First-principles data

Within LDA, neutral C_i in Ge7Si5C2 [R3m] (42-atom cell) is found to have a density of states within about 0.4 eV of the Fermi level of 0.168 states/eV per atom.
Neutral V_Bi in Bi3Mg4 [I-43d] (28-atom cell) was studied in PBEsol, where its density of states within about 0.4 eV of the Fermi level equals 0.323 states/eV per atom.